Simulation summary

crystal; symmetry; system; theory; remark; result
hexagonal BaCu; P6_3/mmc, No. 194; point defect Pd_Cu (site 2 of 2), 25% Pd; GGA-PBE; doubtful; unit-cell parameter c 16.57 Å
orthorhombic ordered TiTa0.5Nb0.5Ni2Al4; Fmm2, No. 42; -; GGA-PBEsol; -; "average DOS within approximately ±0.4 eV of the Fermi level 0.753 states/eV per atom; alloy formation enthalpy from the Pmm2 parent compounds TiTaNi2Al4 and TiNbNi2Al4 -0.467 meV atom⁻¹"
trigonal Ti3Se4Te2; P-3m1, No. 164; neutral point defect v_Se (site 1 of 2), 36-atom cell; r²SCAN+D3(BJ)-ATM; doubtful; average DOS within approximately ±0.4 eV of the Fermi level 0.498 states/eV per atom
CuAl3; Pm-3m; (111) surface, 11.2 Å film; GGA-PBE; -; vacuum work function 3.9 eV
hexagonal ZrNbN2; P-6m2, No. 187; (11-20) facet, 4.6 Å film; r²SCAN; -; surface energy per unit area 2.5 J/m^2
CuZnO2; P3m1; N substituting for O (next to 3 Cu and 1 Zn), 1 in 18; GGA-PBEsol; -; average DOS within approximately ±0.4 eV of the Fermi level 0.706 states/eV per atom
Hf6In5; P63/mmc; -; r²SCAN; -; average DOS within approximately ±0.4 eV of the Fermi level 0.844 states/eV per atom
orthorhombic disilver trioxide (Ag2O3); Fdd2, No. 43; (010) facet, 12.9 Å film; GGA-PBE; -; electron affinity (EA) 6.4 eV
beta-trisilicon tetranitride; -; point defect C_N (site 1 of 2), 1 in 24; GGA-PBE; -; "total magnetization of the cell 1 Bohr magnetons; maximum site-projected spin moment 0.373 Bohr magnetons"
rock salt lanthanum monophosphide; Fm-3m, No. 225; -; WC; doubtful; average DOS within approximately ±0.2 eV of the Fermi level 0.105 states/eV per atom
PdF2-type magnesium difluoride; -; (001) facet, 4.9 Å film; GGA-PBE; -; electron affinity (EA) 2.4 eV
ordered Hf0.5Ti0.25Zr0.25Se1.75Te0.25; -; atomically thin sheet; GGA-PBE; doubtful: it includes the strain energy of another functional's geometry; ΔE_mix vs. isostructural 2D Hf3ZrSe7Te and 2D Ti3ZrSe7Te 8.390 meV atom⁻¹
Hf2TiN3; I4/mmm; -; GGA-PBE; -; "lattice parameter a 3.153 Å; unit-cell parameter c 13.42 Å"
monoclinic In2GaAs3; Cc, No. 9; -; SevenNet-0+D3(BJ) (machine-learned potential); -; cell volume per atom 26 Å^3/atom
SnSi2Ge3; P3m1; -; LDA; -; "lattice parameter a 4.017 Å; unit-cell parameter c 9.863 Å"
CsPbBr3; Pnma; -; HSE06@PBE; -; calculated min. direct gap 3.681 eV
AuSn4; -; (001) slab, about 10 Å thick, with In for the outermost Sn; GGA-PBE; -; "average nearest-neighbor distance 2.793 Å; geometric thickness (center to center of the outermost atoms) 8.395 Å; substituent–host nearest-neighbor distance in the film 2.775 Å"
monoclinic Bi4SeS3I4; Pm, No. 6; -; AM05; doubtful: it relaxed to a cell whose proportions differ from the given one's by over 8%; effective mass of electrons 0.52 m₀
hexagonal ordered NiP0.5As0.5; P-6m2, No. 187; (11-20) facet, 5.2 Å film; GGA-PBEsol; -; vacuum work function 5.0 eV
t-zirconium oxide; -; (100) facet, 5.4 Å film; GGA-PBE; -; VBM depth below vacuum 4.5 eV
tetragonal CoNiCu2; I-4m2, No. 119; -; GGA-PBEsol; -; "lattice parameter a 3.529 Å; unit-cell parameter c 6.968 Å; calculated density 9.366 g cm⁻³; average nearest-neighbor distance 2.479 Å; closest atom–atom distance 2.479 Å"
beta-tin(IV) nitride; -; point defect O_N (site 2 of 2), 1 in 16; GGA-PBEsol; -; "lattice parameter a 8.839 Å; unit-cell parameter c 3.459 Å; average distance from the impurity site to the 3 nearest atoms 2.091 Å; per-atom volume change ΔV/V0 0.864 %"
tetragonal indium metal (In); I4/mmm, No. 139; -; GGA-PBEsol; -; "average DOS within approximately ±0.2 eV of the Fermi level 0.462 states/eV per atom; Fermi-surface average of vF 14.41 10⁵ m/s"
rhombohedral PbHgS2; R3m, No. 160; -; GGA-PBEsol; -; cell volume per atom 26 Å^3/atom
monoclinic ordered In0.5Ga0.25Al0.25Sb0.5As0.5; Cm, No. 8; -; PET-OMAD-S (machine-learned potential); -; "Hill shear modulus 25.05 GPa; E_VRH 64.55 GPa; frequency of the highest optical mode at Γ in the computed cell 322.1 cm-1; alloy formation enthalpy from the Cm parent compounds In2GaAlSb4 and In2GaAlAs4 14.97 meV atom⁻¹"
PbSb2Te4; R-3m; sheet, 2 layers; r²SCAN; -; VBM depth below vacuum 4.9 eV
orthorhombic TiTaSi4; F222, No. 22; (110) facet, 6.2 Å film; r²SCAN; -; surface energy per unit area 2.6 J/m^2
diarsenic trisulfide (As2S3); -; neutral point defect v_S (site 1 of 2) in a sheet, 30-atom cell; GGA-PBEsol; -; "geometric thickness (center to center of the outermost atoms) 2.755 Å; mean outward relaxation of the nearest neighbours around the defect 0.013 Å; maximum host-atom displacement 0.231 Å"
rhombohedral germanium carbide (GeC); R-3m, No. 166; -; PET-OMat-S (machine-learned potential); -; cell volume per atom 13 Å^3/atom
orthorhombic MnCrAl2O4Cl4; Fmm2, No. 42; -; r²SCAN+rVV10; doubtful; hole conductivity effective mass (directional harmonic mean) 1.708 m₀
tetragonal Zr2N; P4_2/mnm, No. 136; (100) facet, 10.7 Å film; r²SCAN; -; calculated band-gap energy 0.0 eV
tetragonal ordered MgSn0.5Si0.5N2; I-4, No. 82; point defect Sb_Si, 1 in 4; LDA; -; "lattice parameter a 4.715 Å; unit-cell parameter c 8.955 Å; per-atom volume change ΔV/V0 4.241 %"